Calculated properties

## BaLa$_2$SnO$_6$ in No. 146, uniaxial [0001] strain of +3%, laterally clamped
DFT (PBEsol) results
remark: without LO-TO splitting
ω$_{max}$(Γ): 543 1/cm

## BaTiP$_2$ in No. 166, fixed BaZrP$_2$ cell
hybrid DFT (HSE06) results
calculated band gap: 0.00 eV

## wurtz-stannite Ag$_2$CdSiS$_4$, +3.6% shear deformation between [010] and [100]
PET-OMAD-S (machine-learned potential) results
lowest zone-centre optic mode frequency (negative when imaginary): 34.17 1/cm

## MgCu$_2$SiSe$_4$ in No. 121
DFT-LDA results
formation energy: -0.51 eV/atom

## Y$_6$P$_3$TeS$_2$ in No. 12, +3.38% shear deformation between [100] and [010]
hybrid DFT (HSE06) results
calculated band gap: 0.00 eV

## BaP in No. 187
DFT (r2SCAN) results
formation energy: -1.15 eV/atom

## tetragonal rhodium nickel indium boride (Rh₂NiInB) in P4/mmm
DFT (PBEsol) results
remark: doubtful: the average over energy may be far from the value at the Fermi level itself, and can even change the other way
density of states within about 0.2 eV of the Fermi energy: 0.220 states/eV per atom

## GeSe in No. 139, under 2 GPa
optB88-vdW results
density of states within about 0.2 eV of the Fermi energy: 0.141 states/eV per atom